DFT results

CuAu4Sn in Pmmm by r2SCAN meta-GGA => interband ε$_{2}$ at 0.5 eV 101, interband ε$_{2}$ at 0.75 eV 74, interband ε$_{2}$ at 1 eV 44, interband ε$_{2}$ at 1.25 eV 27, interband ε$_{2}$ at 1.5 eV 20, interband ε$_{2}$ at 2 eV 14
Ca2Rh4Sb3As in P-4m2 by r2SCAN meta-GGA => interband ε$_{2}$ at 0.5 eV 67, interband ε$_{2}$ at 0.75 eV 47, interband ε$_{2}$ at 1 eV 30, interband ε$_{2}$ at 1.25 eV 27, interband ε$_{2}$ at 1.5 eV 21, interband ε$_{2}$ at 2 eV 9.8
tetragonal Cm$_{2}$Sb in I4/mmm by r2SCAN+rVV10 => interband ε$_{2}$ at 0.5 eV 26, interband ε$_{2}$ at 0.75 eV 26, interband ε$_{2}$ at 1 eV 20, interband ε$_{2}$ at 1.25 eV 14, interband ε$_{2}$ at 1.5 eV 14, interband ε$_{2}$ at 2 eV 13
trigonal La$_{3}$N$_{2}$Se in P$\bar{3}$m1 by r2SCAN meta-GGA => interband ε$_{2}$ at 0.5 eV 0.42, interband ε$_{2}$ at 0.75 eV 8.0, interband ε$_{2}$ at 1 eV 17, interband ε$_{2}$ at 1.25 eV 5.1, interband ε$_{2}$ at 1.5 eV 2.6, interband ε$_{2}$ at 2 eV 0.64
tetragonal YRh$_{2}$Ge in I4/mmm by r2SCAN meta-GGA => interband ε$_{2}$ at 0.5 eV 18, interband ε$_{2}$ at 0.75 eV 15, interband ε$_{2}$ at 1 eV 15, interband ε$_{2}$ at 1.25 eV 18, interband ε$_{2}$ at 1.5 eV 19, interband ε$_{2}$ at 2 eV 21
tetragonal LaPd$_{2}$BiAs in P4/nmm by r2SCAN meta-GGA => interband ε$_{2}$ at 3 eV 11, interband ε$_{2}$ at 5 eV 8.1
orthorhombic MgRuB in Cmcm by r2SCAN meta-GGA => interband ε$_{2}$ at 0.5 eV 11, interband ε$_{2}$ at 0.75 eV 8.5, interband ε$_{2}$ at 1 eV 9.5, interband ε$_{2}$ at 1.25 eV 8.4, interband ε$_{2}$ at 1.5 eV 8.6, interband ε$_{2}$ at 2 eV 8.3
tetragonal Y$_{2}$Pd in I4/mmm by r2SCAN meta-GGA => interband ε$_{2}$ at 0.5 eV 19, interband ε$_{2}$ at 0.75 eV 19, interband ε$_{2}$ at 1 eV 28, interband ε$_{2}$ at 1.25 eV 25, interband ε$_{2}$ at 1.5 eV 23, interband ε$_{2}$ at 2 eV 14
Mg6AuBi2 in P-62m by r2SCAN meta-GGA => interband ε$_{2}$ at 3 eV 18, interband ε$_{2}$ at 5 eV 4.6
orthorhombic Y$_{2}$Zn$_{2}$In in Cmmm by r2SCAN meta-GGA => interband ε$_{2}$ at 0.5 eV 70, interband ε$_{2}$ at 0.75 eV 40, interband ε$_{2}$ at 1 eV 18, interband ε$_{2}$ at 1.25 eV 13, interband ε$_{2}$ at 1.5 eV 18, interband ε$_{2}$ at 2 eV 11
tetragonal Zn$_{2}$InGa$_{2}$ in I4/mmm by r2SCAN meta-GGA => interband ε$_{2}$ at 0.5 eV 87, interband ε$_{2}$ at 0.75 eV 84, interband ε$_{2}$ at 1 eV 55, interband ε$_{2}$ at 1.25 eV 49, interband ε$_{2}$ at 1.5 eV 68, interband ε$_{2}$ at 2 eV 31
monoclinic In$_{6}$Ga$_{2}$Sn in C2/m by r2SCAN meta-GGA => interband ε$_{2}$ at 0.5 eV 207, interband ε$_{2}$ at 0.75 eV 119, interband ε$_{2}$ at 1 eV 74, interband ε$_{2}$ at 1.25 eV 58, interband ε$_{2}$ at 1.5 eV 38, interband ε$_{2}$ at 2 eV 17
hexagonal Hf$_{4}$AlAsN$_{2}$ in P$\bar{6}$m2 by r2SCAN meta-GGA => interband ε$_{2}$ at 0.5 eV 44, interband ε$_{2}$ at 0.75 eV 36, interband ε$_{2}$ at 1 eV 37, interband ε$_{2}$ at 1.25 eV 29, interband ε$_{2}$ at 1.5 eV 26, interband ε$_{2}$ at 2 eV 20
Sr2NiSn3 in Fmmm by r2SCAN meta-GGA => interband ε$_{2}$ at 0.5 eV 32, interband ε$_{2}$ at 0.75 eV 27, interband ε$_{2}$ at 1 eV 13, interband ε$_{2}$ at 1.25 eV 11, interband ε$_{2}$ at 1.5 eV 14, interband ε$_{2}$ at 2 eV 13
ZrSiSe in P4/nmm by r2SCAN meta-GGA => interband ε$_{2}$ at 3 eV 13, interband ε$_{2}$ at 5 eV 13
Sc3Ag4Zn4 in Immm by r2SCAN meta-GGA => interband ε$_{2}$ at 0.5 eV 114, interband ε$_{2}$ at 0.75 eV 56, interband ε$_{2}$ at 1 eV 37, interband ε$_{2}$ at 1.25 eV 25, interband ε$_{2}$ at 1.5 eV 19, interband ε$_{2}$ at 2 eV 11
monoclinic Pd$_{6}$Au$_{2}$Bi in C2/m by r2SCAN meta-GGA => interband ε$_{2}$ at 0.5 eV 99, interband ε$_{2}$ at 0.75 eV 84, interband ε$_{2}$ at 1 eV 60, interband ε$_{2}$ at 1.25 eV 44, interband ε$_{2}$ at 1.5 eV 33, interband ε$_{2}$ at 2 eV 21
tetragonal Y$_{3}$MgPt$_{12}$ in P4/mmm by r2SCAN meta-GGA => interband ε$_{2}$ at 0.5 eV 65, interband ε$_{2}$ at 0.75 eV 28, interband ε$_{2}$ at 1 eV 24, interband ε$_{2}$ at 1.25 eV 25, interband ε$_{2}$ at 1.5 eV 18, interband ε$_{2}$ at 2 eV 22
tetragonal La$_{2}$Ni$_{3}$InSi$_{4}$ in P$\bar{4}$m2 by r2SCAN meta-GGA => interband ε$_{2}$ at 0.5 eV 39, interband ε$_{2}$ at 0.75 eV 24, interband ε$_{2}$ at 1 eV 22, interband ε$_{2}$ at 1.25 eV 20, interband ε$_{2}$ at 1.5 eV 19, interband ε$_{2}$ at 2 eV 17
ScFeRh2 in P4/mmm by r2SCAN meta-GGA => interband ε$_{2}$ at 3 eV 17, interband ε$_{2}$ at 5 eV 11
tetragonal CaAg$_{6}$Sn$_{2}$ in P4/mmm by r2SCAN meta-GGA => interband ε$_{2}$ at 0.5 eV 33, interband ε$_{2}$ at 0.75 eV 33, interband ε$_{2}$ at 1 eV 34, interband ε$_{2}$ at 1.25 eV 26, interband ε$_{2}$ at 1.5 eV 17, interband ε$_{2}$ at 2 eV 14
Mg2AgAu4Al in R-3m by r2SCAN meta-GGA => interband ε$_{2}$ at 3 eV 4.0, interband ε$_{2}$ at 5 eV 3.4
Ba2MgAu2 in Ibam by r2SCAN meta-GGA => interband ε$_{2}$ at 3 eV 3.5, interband ε$_{2}$ at 5 eV 4.7
PtAu2Sn2Ge2 in C2/m by r2SCAN meta-GGA => interband ε$_{2}$ at 3 eV 14, interband ε$_{2}$ at 5 eV 5.8